First-principles data

DFT-PBEsol run on triclinic strontium bismuth vanadium oxide (SrBiVO₅) in P1̄, point defect F_O (site 3 of 5), 1 out of 20 finished: total magnetic moment per cell = 1 Bohr magnetons, maximum local spin moment = 0.233 Bohr magnetons
DFT-r2SCAN run on Rb2PtC4N4 in C2/c, B substituting for C (site 2 of 2), 1 in 16 (remark: doubtful: the cell isn't fully relaxed) finished: total magnetic moment per cell = 1 Bohr magnetons, maximum local spin moment = 0.382 Bohr magnetons
r²SCAN+rVV10 run on tetragonal FeGa₃ (iron trigallide) in P4₂/mnm, point defect Nb_Fe, 1 out of 8 (remark: doubtful) finished: total magnetic moment per cell = 1 Bohr magnetons, maximum local spin moment = 1.342 Bohr magnetons
HSEsol run on tetragonal MnCoLaSr₂O₇ in I4mm, neutral point defect V_Sr (9-fold site), 48-atom host supercell (remark: doubtful) finished: total magnetic moment per cell = 14 Bohr magnetons
DFT-r2SCAN run on Ta2CrMn3 in R-3m, Zn substituting for Mn, 16.7% Zn (remark: doubtful: two programs disagree under PBEsol) finished: total magnetic moment per cell = 6.534 Bohr magnetons, maximum local spin moment = 2.461 Bohr magnetons
DFT-r2SCAN run on AlGaN2 in P3m1, neutral N vacancy (next to 1 Al and 3 Ga), 32-atom cell (remark: doubtful) finished: total magnetic moment per cell = 0.122 Bohr magnetons, maximum local spin moment = 0.018 Bohr magnetons
DFT-PBEsol run on orthorhombic Ta₂O₅ (tantala) in Cmmm, point defect Mo_Ta, 8.33% Mo substitution finished: total magnetic moment per cell = 1 Bohr magnetons, maximum local spin moment = 0.522 Bohr magnetons
DFT-PBEsol run on RaCdSbF in P4/nmm, neutral F vacancy, 32-atom cell (remark: doubtful) finished: total magnetic moment per cell = 0.250 Bohr magnetons, maximum local spin moment = 0.012 Bohr magnetons
DFT-r2SCAN run on Cs3KAu2P2 in Pm, neutral P vacancy (site 1 of 2), 32-atom cell (remark: doubtful: the moment doesn't fit the electron count, so bands are partly filled on this k-mesh) finished: total magnetic moment per cell = 0.750 Bohr magnetons, maximum local spin moment = 0.034 Bohr magnetons
r²SCAN+rVV10 run on alpha-PbO in P4/nmm, Mn substituting for Pb, 1 in 16 (remark: doubtful: the run may have ended in a false, metastable or unconverged electronic or spin state) finished: total magnetic moment per cell = 3 Bohr magnetons, maximum local spin moment = 2.868 Bohr magnetons
r²SCAN+D3(BJ) run on monoclinic RbH₄VO₂F₄ in C2/c, neutral point defect v_O, 24-atom host supercell finished: total magnetic moment per cell = 4 Bohr magnetons, maximum local spin moment = 1.605 Bohr magnetons
vdW-DF-cx run on monoclinic magnesium niobium oxide (Mg₃Nb₂O₈) in C2/m, point defect Cl_O (next to 1 Nb), 1 out of 16 finished: total magnetic moment per cell = 0.998 Bohr magnetons, maximum local spin moment = 0.351 Bohr magnetons
r²SCAN+rVV10 run on orthorhombic magnesium manganese nitride (Mg₃MnN₃) in Cmcm, neutral point defect V_N (5-fold site), 28-atom host supercell finished: total magnetic moment per cell = 1 Bohr magnetons, maximum local spin moment = 2.890 Bohr magnetons
rVV10 run on monoclinic I (iodine) in C2, point defect Se_I (site 3 of 4), 1 out of 24 finished: total magnetic moment per cell = 1 Bohr magnetons, maximum local spin moment = 0.381 Bohr magnetons
r²SCAN+rVV10 run on cubic Ti-Mn-Rh-Sn compound TiMnRhSn in F4̄3m, point defect Cd_Mn, 1 out of 8 (remark: doubtful: the moment doesn't fit the electron count, so bands are partly filled on this k-mesh) finished: total magnetic moment per cell = 19.15 Bohr magnetons, maximum local spin moment = 3.437 Bohr magnetons
r²SCAN+rVV10 run on rhombohedral Mn-Fe-Ni compound MnFe₂Ni₂ in R3̄m, point defect Ru_Fe, 1 out of 14 (remark: doubtful) finished: total magnetic moment per cell = 74.89 Bohr magnetons
DFT-r2SCAN run on LiNbO3-type magnesium metatitanate, point defect Mn_Ti, 25% Mn substitution finished: total magnetic moment per cell = 3 Bohr magnetons, maximum local spin moment = 2.574 Bohr magnetons
DFT-r2SCAN run on orthorhombic Ge₅Si₇ in Pmm2, point defect Co_Si (site 3 of 7), 1 out of 28 finished: total magnetic moment per cell = 1 Bohr magnetons, maximum local spin moment = 1.356 Bohr magnetons
r²SCAN+rVV10 run on AlF3 in Pm-3m, Ge substituting for Al, 1 in 16 finished: total magnetic moment per cell = 1 Bohr magnetons, maximum local spin moment = 0.345 Bohr magnetons
SCAN run on CsVCl6 in F-43m, Ge substituting for V, 1 in 4 finished: total magnetic moment per cell = 0.999 Bohr magnetons, maximum local spin moment = 0.110 Bohr magnetons
DFT-PBEsol run on cubic zinc tantalum nitride (ZnTa₂N₄) in Fd3̄m, neutral point defect V_Ta, 28-atom host supercell finished: total magnetic moment per cell = 0.986 Bohr magnetons, maximum local spin moment = 0.160 Bohr magnetons
DFT-PBEsol run on cubic Li₄HF₃ in Pm3̄m, point defect O_F, 1 out of 12 finished: total magnetic moment per cell = 1 Bohr magnetons, maximum local spin moment = 0.380 Bohr magnetons
DFT-HSE06 run on rhombohedral silver technetium iodide (Ag₂TcI₆) in R3̄, point defect Re_Tc, 1 out of 4 (remark: doubtful: the cells may be in different spin or electronic states, so their differences needn't come from the stated change) finished: total magnetic moment per cell = 6 Bohr magnetons
r²SCAN+rVV10 run on orthorhombic perovskite BTO, point defect Cr_Ti, 1 out of 8 finished: total magnetic moment per cell = 2 Bohr magnetons, maximum local spin moment = 1.724 Bohr magnetons